[r2SCAN, quasi-harmonic to first order] 2H-LiNbS2 in P63/mmc: r2SCAN-calculated average linear thermal expansivity at T = 300 K = 12.7 10⁻⁶/K, mean αL (r²SCAN, 300–1000 K) = 14.1 10⁻⁶/K, average Grüneisen parameter at 300 K (r2SCAN) = 1.39
[r²SCAN] Li3O3Sb in R3m: E_f = -1.74 eV/atom
[DD-r2SCANH with spin-orbit coupling] Cs2P2Sn in C2/c: DD-r²SCANH direct–fundamental gap difference Eg,dir − Eg = 0.33 eV
[r²SCAN] Ag5Cl2PS4 in Amm2: E_f = -0.40 eV/atom
[r²SCAN] SbSc3 in Pm-3m: calculated density = 4.68 g/cm^3, decomposition energy (negative if stable) = 100 meV/atom, energy of cohesion = 4.23 eV/atom, total density of states (TDOS) at EF = 0.70 per eV per atom
[HSE06 with spin-orbit coupling] GeHg2Li2Te5 in C2: conduction-band-edge spin splitting calculated with HSE06 = 3 meV, Rashba spin-orbit coupling parameter at the bottom of the conduction band in HSE06 = 0.27 eV Å, fraction of the CBM spin texture along a single axis (HSE06) = 57 %, HSE06-calculated overall uniaxial share of spin polarisation at the conduction band edge = 57 %, valley splitting at the valence band maximum (HSE06) = 0.000 meV, difference between the minimum direct gap and the fundamental gap (HSE06+SOC) = 0.00 eV
[HSE06] AlCl3F6 in R-3: calculated smallest direct gap = 4.54 eV, calculated density = 1.90 g/cm^3, decomposition energy (negative if stable) = 190 meV/atom
[r²SCAN] HfSn2 in P6222, wavelength: 633, thickness: 10: C* = 1, total solar absorptance of a smooth, flat surface = 41 %, visible light transmittance of a film 10 nm thick = 18 %, hyperbolic bandwidth = 0.00 eV, absolute reflectance anisotropy between polarizations at 633 nm = 6 points
[r2SCAN+rVV10] CN2O4Pr2Si in P-1 (remark: without LO-TO splitting): highest phonon wavenumber at q = 0 (without LO–TO splitting) = 2056 cm⁻¹
[r²SCAN] Ca2LaPd in Pnma: total magnetic moment per atom = 0.12 μB/atom
[HSE06] AsAuMg in Cmcm: total magnetic moment per atom = 0.00 μB/atom
[HSE06] K2Si2O5 (potassium disilicate) in Cc: calculated energy gap = 6.14 eV
[r2SCAN+D4] BrClN2 in Pmma: atomic volume = 28.6 Å³/atom
[r2SCAN+rVV10 with independent particles and HSE06's gap] SiC (silicon carbide) in P63/mmc: ion-clamped dielectric constant within the independent-particle approximation (IPA) = 7.22, spread of the absorption onset energy E_onset between polarisations = 0.63 eV, theoretical maximum solar cell efficiency for a film 500 nm thick = 24.0 %, linear absorption coefficient at a wavelength of 589 nm = 10.15 per μm; vs measured: SiC (α): electronic permittivity 6.7 (from n squared)
[BEEF-vdW] CaB2 in P6/mmm, compare: elements: BEEF-vdW formation energy = -0.155 eV/atom, BEEF-vdW ensemble standard deviation of the formation energy = 0.121 eV/atom
[r²SCAN] Ba2CuSe in P3m1: calculated density = 4.72 g/cm^3, energy of cohesion = 3.78 eV/atom, total density of states (TDOS) at EF = 0.334 per eV per atom